Computed values

| compound | space group | case | method | remark | result | measured |
|---|---|---|---|---|---|---|
| wurtzite MgTe | - | Sb substituting for Te | the study of a defect (r2SCAN, against HSE06's band edges) | - | formation energy of the defect with the Fermi level at mid-gap, under growth conditions that favour it 0.82 eV | - |
| tetragonal FeTiN2 | #123 | neutral N vacancy, N-rich | r2SCAN | - | formation enthalpy 1.01 eV | - |
| trigonal SnGe2 | #164 | - | r2SCAN | - | ΔEf 0.06 eV atom⁻¹ | - |
| trigonal SbSeBr(0001) surface | #164 | - | r2SCAN+D4 | - | VBM depth below vacuum 6.09 eV | - |
| Ra2Ba2O(O2)3 | Pmma | (401) surface | band alignment in G0W0 (on r2SCAN's bands) | the crystal distorts in a learned potential | IP (G0W0, most stable surface) 4.87 eV; E_vac − E_CBM (G_0W_0) 0.28 eV | - |
| L12 TaCo3(110) surface | - | - | r2SCAN | - | surface energy 2.89 J m-2 | - |
| rhombohedral Bi2Te3 | - | - | optB86b-vdW | - | mass per unit volume 7.66 g/cm3; energy relative to competing phases -55 meV per atom | density 7.7 g/cm³ (tetradymite) |
| Ba2PbSi2O6(SO4) | Pnma | - | r2SCAN | - | shear modulus G 32 GPa; E-modulus 82 GPa | - |
| orthorhombic Ti2Ni3Sb3(110) surface | #44 | no spin | r2SCAN | - | electron work function 4.34 eV | - |
| rhombohedral Sc8C4N | #166 | - | r2SCAN | - | volume per atom 15.8 Å³/atom | - |
| rutile PbO2(210) surface | - | - | r2SCAN | - | surface energy 1.01 J m-2 | - |
| monoclinic LiInHfZrS6 | #15 | Cu interstitial defect | r2SCAN+rVV10 | - | volume change on inserting one Cu atom -2.9 Å^3; net spin moment change of the simulation cell after inserting one copper atom 0.00 μB | - |
| tetragonal ordered Mg0.5Hg0.25Zn0.25Se | #121 | - | G0W0@r2SCAN (with r2SCAN's spin-orbit coupling added) | - | computed smallest direct gap from G0W0 with spin-orbit coupling 2.44 eV; computed ΔEg (direct minus fundamental, SOC-corrected G0W0) 0.00 eV | - |
| orthorhombic YAl3C3(102) surface | #62 | - | r2SCAN+rVV10 | - | surface energy 2.17 J m-2 | - |
| orthorhombic Sc3Ta2Pb2B8 | #47 | - | r2SCAN | - | volume per atom 13.0 Å³/atom | - |
| Pb2PoO6 | P-31m | (10-12) surface | r2SCAN | - | surface energy 0.69 J m-2 | - |
| orthorhombic Cs2K2PdTe2Cl2 | #55 | H interstitial defect | r2SCAN+rVV10, against HSE06's band edges | - | position of the defect's donor level below E_CBM 0.66 eV; depth ΔE of the deepest defect level from the closer of Ec and Ev 0.66 eV; formation energy of interstitial H⁺ with the Fermi level at the valence band maximum 1.09 eV | - |
| Zn4In3Ga3As6Te4 | Pc | - | r2SCAN+rVV10 | - | donor level depth EC − ED (hydrogenic model) 4.9 meV; donor Bohr radius 113.2 Å; static dielectric constant for point-charge screening 12.9 | - |
| Bi16GeSi11O47(O2) | P1 | - | derived from HSE06, and from the study of self-trapping (r2SCAN, with the carrier's self-interaction removed), with any spin-orbit correction | - | computed bandgap with any SOC correction, minus the depth of the hole polaron level 1.57 eV | - |
| cubic Na2MoO4 | #227 | - | r2SCAN+U | - | magnetization M 0.00 Bohr magnetons per atom | - |
| orthorhombic Sr4GeTe2 | #55 | - | r2SCAN+rVV10 | - | ΔEf -1.38 eV atom⁻¹ | - |
| hexagonal Pd6Ge2S(0001) surface | #189 | - | r2SCAN | - | adsorption energy of intact H2 (r²SCAN) -0.37 eV | - |
| cubic Ba4Sr5B6N12(211) surface | #215 | - | r2SCAN | may be polar | surface energy 0.97 J m-2 | - |
| orthorhombic Zr4Mn3Fe2Ni2Ru | #38 | - | r2SCAN | - | ΔEf -0.24 eV atom⁻¹ | - |
| Cu2CdGe3S8 | R-3m | (01-15) surface | r2SCAN | may be polar | surface energy 0.32 J m-2 | - |
| monoclinic NaSr3GaSbAsTe2 | #14 | - | r2SCAN+rVV10 | - | volume per atom 31.9 Å³/atom | - |
| monoclinic Sc4NbC4 | #12 | - | r2SCAN | - | mass per unit volume 4.30 g/cm3; energy relative to competing phases 49 meV per atom; cohesive energy 6.53 eV atom⁻¹; electronic density of states at the Fermi level N(EF) 0.24 per eV per atom | - |
| triclinic Mn3(SeO3)4 | #2 | - | r2SCAN+U+rVV10 | - | shear modulus G 16 GPa; E-modulus 41 GPa | - |
| tetragonal Mg7Co2O9 | #139 | - | r2SCAN+U | - | volume per atom 9.4 Å³/atom | - |
| tetragonal Cu4ZrTe4 | #121 | - | a search for surface states (r2SCAN+rVV10) | - | computed intrusion of empty surface bands into the bulk gap 0.06 eV; computed extent of occupied surface states into the band gap 0.00 eV; computed energy range of the band gap covered by surface states 0.06 eV | - |
| orthorhombic Ti2TcAl(110) surface | #63 | - | r2SCAN | - | ΔE_ads(OH) at the r²SCAN level -1.97 eV; Cl adsorption energy (r2SCAN) -2.21 eV; r²SCAN adsorption energy difference ΔE_Cl − ΔE_OH -0.24 eV | - |
| tetragonal YMgAu2Sn2 | #115 | slab: large | RPBE | −0.62 eV on another face | E_ads of CO (RPBE) -1.00 eV | - |